Computed values

CuSF (#12)
functional: rVV10
calculated band gap: 0.00 eV

ReSTe (#186)
functional: rev-vdW-DF2
calculated band gap: 0.00 eV

Ba₂AuSe₂Br (#166)
functional: r2SCAN meta-GGA
calculated band gap: 2.49 eV

Ta₄AlW₅ (#123)
functional: r2SCAN+rVV10
calculated band gap: 0.00 eV

ScIn₂YN₄ (#25), lattice parameters set to ScGa₂YN₄ values
functional: r2SCAN50
calculated band gap: 5.06 eV

Mn₃Sn₂ (#62), -0.75% (001) biaxial strain
functional: HSE06 hybrid DFT
calculated band gap: 0.00 eV

GaBP2 (P3m1)
functional: HSE06 hybrid DFT
calculated band gap: 0.81 eV

Ta₄B₃P (#166), lattice parameters set to Ta₄C₃P values
functional: HSE06 hybrid DFT
calculated band gap: 0.00 eV

Li₂InScSSe₃ (#1)
functional: PBE0
calculated band gap: 3.97 eV

SnSe (P21/m)
functional: DFT-LDA
calculated band gap: 0.44 eV
expt.: SnSe (orthorhombic distorted rocksalt): band gap 0.9 eV

SnZn₄Se₅ (#139), pressure: 5 GPa
functional: HSE06 hybrid DFT
calculated band gap: 0.00 eV

V5RuGe2 (P-4m2), -2.4% uniaxial strain along [100], other dimensions held
functional: WC
calculated band gap: 0.00 eV

Hg₃ZnS₂Se₂ (#35), uniaxial strain ∥ [100]: -3%, transverse dimensions constant
functional: HSE06 hybrid DFT
calculated band gap: 0.66 eV

Si₂CN₄ (#41), uniaxial strain ∥ [010]: +1%, transverse dimensions constant
functional: HSE06 hybrid DFT
calculated band gap: 5.77 eV

CaH₂ (#225), fluorite (C1) input geometry
functional: PBE0
calculated band gap: 1.93 eV

SnClI (#62), uniaxial strain ∥ [010]: +1%, transverse dimensions constant
functional: LAK
calculated band gap: 2.89 eV

YOI (#129), lattice parameters set to PuOI values
functional: HISS
calculated band gap: 4.80 eV

ZnSnBi₂ (#122)
functional: HSE06 hybrid DFT
calculated band gap: 0.00 eV

Ag4Cl2IBr (Fmm2)
functional: r2SCAN meta-GGA
calculated band gap: 1.60 eV

Lu₂S₂Te (#71)
functional: TPSSh
calculated band gap: 2.40 eV

MgCdSeTe (#156)
functional: GW (G0W0 from r2SCAN)
calculated band gap: 2.21 eV

Al₆In₂N (#225)
functional: HSE06 hybrid DFT
calculated band gap: 0.00 eV

Ni₄Co₄Si₃Ge (#6), lattice parameters set to Pt₄Co₄Si₃Ge values
functional: HSE06 hybrid DFT
calculated band gap: 0.00 eV

BAlN₂ (#29), ε_biax = +3% in the (001) plane, all other strains zero
functional: DFT-LDA
calculated band gap: 4.14 eV

CS₂ (#64)
functional: PBE0
calculated band gap: 4.57 eV

Na2RbAsF6 (Fm-3m)
functional: LAK
calculated band gap: 2.87 eV

AgZnAlSe₃ (#9)
functional: DSH
calculated band gap: 2.18 eV

VIr4Pd3 (I4/mmm), on the lattice of VIr4Ni3
functional: r2SCAN meta-GGA
calculated band gap: 0.00 eV

FeGe2F6 (P-1), -2% biaxial strain in the (001) plane
functional: vdW-DF-C09
remark: doubtful: the gap is so narrow that the bands may be crossed or inverted
calculated band gap: 0.05 eV

Co4P4Se3S (R3)
functional: r2SCAN meta-GGA
calculated band gap: 1.13 eV

Nb₂NiAl₃ (#194), +2.4% (101̄0) biaxial strain
functional: rSCAN
calculated band gap: 0.00 eV

MnAgIn₂Te₄ (#121)
functional: HSE12s
calculated band gap: 0.00 eV